First-principles data

Formula & Space group & Theory & Result \\
\hline
Au$_{8}$In$_{3}$ & C2/m & PBEsol & N(E) within ~0.4 eV of E$_{F}$ 0.269 states/eV per atom \\
Mg2YAg & F-43m & HSE06 & computed band gap 0.0 eV \\